Simulation summary

Crystal & Space group & Method & Softest optical mode frequency at q = 0 (negative if unstable) [1/cm] \\
\hline
ordered In₀.₅Ga₀.₂₅Al₀.₂₅P & P4̄m2 & SevenNet-l3i5 (machine-learned potential) & 68.21 \\